Relaxed structures from a DFT study of the aqueous equilibrium [Ce(C6H4O2)2(H2O)4]⁻ + C6H4O2²⁻ ⇌ [Ce(C6H4O2)2(C6H5O2)(OH)]³⁻ + 3 H2O; ligand, in any protonation state: catecholate

They can include metastable forms and fragments. Learned potentials proposed many of the starting structures.

A dissolved species (18 C, 1 Ce, 14 H and 7 O atoms, charge -3, doublet), relaxed in B3LYP-D4 in a continuum of water:
40
pbc="F F F"
Ce 0.077 -1.498 -1.744
O 1.2 -0.108 -0.066
C 1.593 1.09 -0.492
C 1.854 2.167 0.371
C 2.241 3.427 -0.12
C 2.378 3.622 -1.495
C 2.126 2.557 -2.38
C 1.729 1.293 -1.914
O 1.447 0.269 -2.723
H 1.734 2.007 1.448
H 2.428 4.248 0.578
H 2.677 4.597 -1.89
H 2.222 2.704 -3.462
O -1.297 -2.329 0.135
C -0.675 -3.105 1.032
C -1.228 -3.421 2.283
C -0.545 -4.24 3.2
C 0.709 -4.754 2.865
C 1.282 -4.449 1.617
C 0.621 -3.63 0.685
O 1.133 -3.313 -0.503
H -2.214 -3.015 2.531
H -0.999 -4.47 4.168
H 1.252 -5.392 3.569
H 2.267 -4.847 1.35
O -1.796 0.01 -1.635
C -1.793 1.127 -0.918
C -1.598 2.395 -1.507
C -1.58 3.572 -0.751
C -1.759 3.514 0.634
C -1.951 2.268 1.247
C -1.967 1.087 0.499
O -2.177 -0.094 1.153
H -1.45 2.431 -2.59
H -1.418 4.533 -1.248
H -1.744 4.423 1.239
H -2.086 2.196 2.331
O -0.383 -2.714 -3.673
H -0.459 -3.248 -4.471
H -1.851 -0.909 0.649

A dissolved species (18 C, 1 Ce, 12 H and 6 O atoms, charge -3, doublet), relaxed in B3LYP-D4 in a continuum of water:
37
pbc="F F F"
Ce 0.058 -0.175 -0.002
O 0.655 1.485 1.675
C 1.95 1.732 1.883
C 2.413 2.704 2.786
C 3.787 2.933 2.981
C 4.723 2.183 2.266
C 4.284 1.203 1.356
C 2.917 0.957 1.144
O 2.464 0.039 0.288
H 1.672 3.287 3.343
H 4.115 3.698 3.691
H 5.795 2.351 2.409
H 5.011 0.61 0.792
O -0.355 -2.272 1.151
C -1.561 -2.473 1.687
C -1.896 -3.626 2.415
C -3.179 -3.802 2.967
C -4.149 -2.814 2.792
C -3.837 -1.65 2.066
C -2.564 -1.451 1.505
O -2.235 -0.362 0.809
H -1.129 -4.396 2.548
H -3.409 -4.712 3.529
H -5.151 -2.939 3.215
H -4.593 -0.87 1.924
O -0.579 1.489 -1.664
C -0.545 1.135 -2.95
C -0.897 2.003 -3.998
C -0.846 1.592 -5.343
C -0.436 0.295 -5.657
C -0.078 -0.592 -4.625
C -0.121 -0.206 -3.275
O 0.208 -1.02 -2.27
H -1.217 3.019 -3.743
H -1.127 2.292 -6.136
H -0.392 -0.036 -6.698
H 0.244 -1.612 -4.861

A dissolved species (18 C, 1 Ce, 12 H and 6 O atoms, charge -3, doublet), relaxed in B3LYP-D4 in a continuum of water:
37
pbc="F F F"
Ce 0.022 0.065 0.143
O 0.46 2.017 1.517
C -0.39 3.044 1.448
C -0.194 4.254 2.136
C -1.112 5.315 2.034
C -2.247 5.174 1.235
C -2.466 3.972 0.537
C -1.564 2.898 0.621
O -1.737 1.745 -0.025
H 0.701 4.355 2.76
H -0.93 6.245 2.581
H -2.969 5.992 1.147
H -3.354 3.854 -0.093
O 2.292 -0.719 -0.25
C 2.798 -0.599 -1.479
C 4.072 -1.07 -1.837
C 4.57 -0.926 -3.145
C 3.788 -0.303 -4.119
C 2.508 0.177 -3.785
C 1.989 0.046 -2.485
O 0.782 0.491 -2.131
H 4.679 -1.556 -1.066
H 5.567 -1.303 -3.392
H 4.163 -0.184 -5.14
H 1.887 0.668 -4.542
O -1.49 -1.748 -0.464
C -1.735 -2.692 0.446
C -2.55 -3.809 0.198
C -2.782 -4.786 1.184
C -2.194 -4.653 2.443
C -1.374 -3.542 2.716
C -1.128 -2.554 1.749
O -0.358 -1.487 1.973
H -3.008 -3.906 -0.793
H -3.422 -5.644 0.959
H -2.366 -5.405 3.218
H -0.908 -3.429 3.701

A dissolved species (18 C, 1 Ce, 12 H and 6 O atoms, charge -3, doublet), relaxed in B3LYP-D4 in a continuum of water:
37
pbc="F F F"
Ce -0.198 -0.203 0.008
O -0.928 -2.341 -0.895
C -0.006 -3.164 -1.399
C -0.314 -4.416 -1.958
C 0.687 -5.257 -2.478
C 2.021 -4.848 -2.445
C 2.355 -3.598 -1.891
C 1.373 -2.741 -1.364
O 1.652 -1.553 -0.826
H -1.364 -4.729 -1.979
H 0.414 -6.226 -2.906
H 2.809 -5.492 -2.846
H 3.399 -3.27 -1.859
O -0.708 -0.608 2.348
C -0.004 0.054 3.267
C -0.268 -0.025 4.645
C 0.498 0.689 5.584
C 1.549 1.498 5.149
C 1.834 1.593 3.774
C 1.083 0.89 2.817
O 1.322 0.958 1.506
H -1.095 -0.662 4.977
H 0.266 0.607 6.65
H 2.153 2.059 5.868
H 2.657 2.226 3.423
O -2.065 1.332 -0.318
C -1.953 2.267 -1.262
C -2.934 3.246 -1.498
C -2.776 4.219 -2.503
C -1.624 4.221 -3.29
C -0.628 3.251 -3.074
C -0.762 2.27 -2.077
O 0.159 1.333 -1.846
H -3.835 3.237 -0.875
H -3.558 4.967 -2.661
H -1.49 4.972 -4.075
H 0.279 3.245 -3.687

A dissolved species (18 C, 1 Ce, 14 H and 7 O atoms, charge -3, doublet), relaxed in B3LYP-D4 in a continuum of water:
40
pbc="F F F"
Ce 1.264 1.281 1.471
O -2.31 0.854 -0.133
C -2.234 -0.385 0.437
C -2.916 -1.441 -0.173
C -2.894 -2.732 0.374
C -2.174 -2.963 1.549
C -1.491 -1.91 2.167
C -1.499 -0.6 1.642
O -0.841 0.395 2.223
H -3.467 -1.237 -1.096
H -3.431 -3.544 -0.123
H -2.135 -3.965 1.986
H -0.919 -2.084 3.083
O 2.344 -0.883 1.845
C 1.903 -1.872 1.065
C 2.04 -3.231 1.394
C 1.527 -4.245 0.564
C 0.871 -3.906 -0.62
C 0.73 -2.552 -0.977
C 1.229 -1.521 -0.163
O 1.09 -0.23 -0.454
H 2.548 -3.489 2.33
H 1.642 -5.294 0.853
H 0.462 -4.684 -1.271
H 0.207 -2.275 -1.898
O -0.431 2.622 0.28
C -0.019 3.224 -0.844
C -0.906 3.753 -1.794
C -0.438 4.375 -2.965
C 0.935 4.474 -3.193
C 1.841 3.95 -2.254
C 1.399 3.321 -1.076
O 2.227 2.806 -0.168
H -1.981 3.673 -1.601
H -1.152 4.779 -3.69
H 1.313 4.955 -4.1
H 2.92 4.021 -2.429
O 1.966 2.32 3.427
H 2.344 2.762 4.195
H -1.565 1.482 0.135

A dissolved species (18 C, 1 Ce, 12 H and 6 O atoms, charge -3, doublet), relaxed in B3LYP-D4 in a continuum of water:
37
pbc="F F F"
Ce -0.242 0.197 0.254
O 2.129 -0.241 -0.099
C 2.973 0.788 -0.023
C 4.353 0.672 -0.261
C 5.213 1.782 -0.171
C 4.695 3.034 0.163
C 3.316 3.177 0.407
C 2.438 2.083 0.323
O 1.126 2.179 0.548
H 4.752 -0.315 -0.522
H 6.283 1.658 -0.362
H 5.352 3.906 0.235
H 2.9 4.155 0.67
O -0.691 -0.493 2.543
C -0.794 -1.799 2.801
C -0.972 -2.316 4.095
C -1.074 -3.701 4.327
C -0.998 -4.59 3.254
C -0.821 -4.095 1.948
C -0.717 -2.718 1.69
O -0.554 -2.214 0.467
H -1.03 -1.611 4.931
H -1.212 -4.072 5.347
H -1.075 -5.668 3.42
H -0.761 -4.786 1.1
O -2.284 1.318 -0.434
C -2.608 1.305 -1.729
C -3.756 1.932 -2.241
C -4.065 1.896 -3.614
C -3.218 1.224 -4.496
C -2.062 0.587 -4.007
C -1.732 0.61 -2.641
O -0.645 0.02 -2.142
H -4.416 2.457 -1.541
H -4.966 2.396 -3.981
H -3.445 1.189 -5.566
H -1.392 0.057 -4.692

A dissolved species (18 C, 1 Ce, 12 H and 6 O atoms, charge -3, doublet), relaxed in B3LYP-D4 in a continuum of water:
37
pbc="F F F"
Ce -0.22 -0.097 0.363
O -1.399 -0.059 -1.768
C -2.158 -1.111 -2.078
C -2.788 -1.265 -3.325
C -3.582 -2.39 -3.616
C -3.758 -3.382 -2.65
C -3.138 -3.25 -1.393
C -2.34 -2.137 -1.08
O -1.735 -1.98 0.099
H -2.645 -0.481 -4.077
H -4.057 -2.48 -4.597
H -4.373 -4.261 -2.863
H -3.27 -4.024 -0.629
O -1.327 1.368 1.953
C -1.122 2.683 1.853
C -1.738 3.623 2.696
C -1.498 5.003 2.559
C -0.632 5.46 1.565
C -0.003 4.537 0.708
C -0.224 3.154 0.826
O 0.357 2.251 0.036
H -2.417 3.256 3.473
H -1.994 5.71 3.231
H -0.437 6.53 1.446
H 0.679 4.887 -0.074
O 1.808 -0.689 -0.854
C 2.814 -1.23 -0.167
C 4.048 -1.572 -0.747
C 5.085 -2.146 0.011
C 4.896 -2.387 1.373
C 3.67 -2.052 1.978
C 2.621 -1.477 1.242
O 1.446 -1.143 1.781
H 4.187 -1.38 -1.817
H 6.033 -2.401 -0.472
H 5.695 -2.833 1.973
H 3.514 -2.237 3.046

A dissolved species (18 C, 1 Ce, 12 H and 6 O atoms, charge -3, doublet), relaxed in B3LYP-D4 in a continuum of water:
37
pbc="F F F"
Ce 0.137 -0.151 0.086
O -0.29 1.517 1.817
C 0.296 1.353 3.004
C 0.132 2.248 4.075
C 0.771 2.043 5.312
C 1.59 0.927 5.492
C 1.77 0.016 4.435
C 1.144 0.199 3.191
O 1.292 -0.643 2.166
H -0.512 3.121 3.925
H 0.623 2.759 6.125
H 2.093 0.757 6.448
H 2.412 -0.862 4.567
O -0.435 1.465 -1.646
C 0.544 1.908 -2.437
C 0.344 2.862 -3.449
C 1.402 3.302 -4.267
C 2.685 2.786 -4.076
C 2.911 1.831 -3.068
C 1.871 1.376 -2.24
O 2.049 0.474 -1.273
H -0.666 3.26 -3.593
H 1.213 4.045 -5.047
H 3.516 3.12 -4.705
H 3.914 1.42 -2.911
O -2.147 -0.984 0.132
C -2.39 -2.176 -0.415
C -3.681 -2.718 -0.538
C -3.896 -3.982 -1.119
C -2.811 -4.724 -1.586
C -1.509 -4.202 -1.475
C -1.268 -2.943 -0.901
O -0.048 -2.415 -0.782
H -4.527 -2.13 -0.167
H -4.914 -4.375 -1.201
H -2.965 -5.707 -2.04
H -0.651 -4.777 -1.841
